Computed values

1. Ti₂ZrC₃ (Immm): rMS-RPBEl density of states within about 0.2 eV of the Fermi energy 0.143 states/eV per atom
2. AlGaSb2O8 (P2), +1% biaxial strain in the (001) plane, other dimensions held: PET-OMat-S (machine-learned potential) strain energy 2.787 meV atom⁻¹, mean biaxial stress (tension positive) 4.070 GPa
3. B19 TiAu (Pmma), -1% biaxial strain in the (100) plane: r2SCAN meta-GGA distance from Ti to its farthest first-shell neighbor 2.932 Å, strain perpendicular to the (100) plane 0.677 %
4. Ge2Y2S5 (P-3m1), on the lattice of Ge2Bi2S5: rVV10 (remark: without LO-TO splitting) highest Γ-point phonon frequency 291 cm-1